Calculated properties

transition-state theory on rev-vdW-DF2//r2SCAN+rVV10 run on a-SiO₂ surface terminated by 4.1 Si-CH₃ nm⁻², reaction MoCl5 → MoCl4(CH3)* + Cl* (in which the surface's Si-C bond parts, with what it took from the surface in brackets), 1.45 nm² periodic slab, gas held at 10 Pa (remark: this method missed its lab check on sticking probabilities; may include the release of crowding strain; one patch of a glass that a learned potential made; the slab may have a lower form) finished: log10 of the net rate per site in s⁻¹, ignoring competing reactions (150 °C) = -21.9, log10 of the net rate per site in s⁻¹, ignoring competing reactions (250 °C) = -18.0, log10 of the net rate per site in s⁻¹, ignoring competing reactions (350 °C) = -15.3, log10 of the net rate per site in s⁻¹, ignoring competing reactions (450 °C) = -13.4